Calculations on the reaction N-H* + RuCpEt(CO)2 → N-RuEt(CO)2* + CpH (RuCpEt(CO)2 = dicarbonyl(cyclopentadienyl)(ethyl)ruthenium) at a full inhibitor layer of acetic acid (bound by AcOH + NH2* → C2H3O2* + NH3; 4.3 per nm²), less one molecule per cell, on amorphous Si₃N₄ film surface with NH₂ and NH site densities of 4.3 and 4.3 nm⁻², respectively (1.16 nm² of surface per supercell) with r2SCAN+rVV10 (remark: one patch of a glass that a learned potential made; the slab has a lower form) yield a qB(reacting N, TS) from Bader charge analysis of -1.67 e, a qB(reacting H, TS) from Bader charge analysis of 0.33 e, a qB(reacting Ru, TS) from Bader charge analysis of 1.01 e and a qB(reacting C, TS) from Bader charge analysis of -0.17 e.